DFT results

DFT-r2SCAN gives Zr4Hf2Si3 (Amm2) a mean distance from Zr to its 11 nearest neighbours of 3.055 Å.